* the reaction Ru(acac)3(g) + 2 AlH(CH3)2(g) → RuAl(s) + AlH2(acac)(g) + 2 CHCCCH(g) + 4 CO(g) + 7 H2(g) + 2 CH4(g), acac: acetylacetonate: optB88-vdW//rev-vdW-DF2 (remark: this method missed its lab check, putting depositions too far uphill) reaction energy without zero-point or thermal corrections 10.90 eV, free energy change of the reaction at 200 °C, 1 bar of each gas 0.72 eV, free energy change of the reaction at 300 °C, 1 bar of each gas -1.02 eV, free energy change of the reaction at 400 °C, 1 bar of each gas -2.77 eV
* reaction Ir(CH2CHCH2)(CO)3(g) + HCHO(g) → Ir(s) + CH2CCH2(g) + 4 CO(g) + 3/2 H2(g): rev-vdW-DF2 (remark: this method missed its lab check, putting depositions too far uphill) reaction energy without zero-point or thermal corrections 3.67 eV, free energy change of the reaction at 200 °C, 1 bar of each gas 0.21 eV, free energy change of the reaction at 300 °C, 1 bar of each gas -0.41 eV, free energy change of the reaction at 400 °C, 1 bar of each gas -1.02 eV
* the reaction 2 MoOCl4(g) + B2H6(g) → Mo(s) + MoO2Cl2(g) + 2 BCl3(g) + 3 H2(g): optB88-vdW//rev-vdW-DF2 (remark: this method missed its lab check, putting depositions too far uphill) reaction energy without zero-point or thermal corrections -1.45 eV, free energy change of the reaction at 200 °C, 1 bar of each gas -3.59 eV, free energy change of the reaction at 300 °C, 1 bar of each gas -3.96 eV, free energy change of the reaction at 400 °C, 1 bar of each gas -4.33 eV
* deposition of W(s) from WBr5(g) and 5/2 CH3CH(CH3)OH(g), releasing 5/2 CH3C(CH3)O(g) and 5 HBr(g): r2SCAN+rVV10//rev-vdW-DF2 (remark: this method missed its lab check, putting depositions too far uphill) reaction energy without zero-point or thermal corrections 3.13 eV, free energy change of the reaction at 200 °C, 1 bar of each gas -0.34 eV, free energy change of the reaction at 300 °C, 1 bar of each gas -0.92 eV, free energy change of the reaction at 400 °C, 1 bar of each gas -1.50 eV